Formula & Functional & d$_{TS}$(C–C) of the breaking bond [angstrom] & Absolute value of the transition-state imaginary frequency, frozen slab [cm^-1] & q$_{Bader}$(ads) at the TS [e] & ZPVE correction to the forward barrier height [eV] \\
\hline
carbon-depositing step CCCH$_{2}$CC(O)O* → CCH$_{2}$CC(O)O* + C* on the (100) face of iridium & rev-vdW-DF2 & 1.95 & 321 & -1.33 & -0.06 \\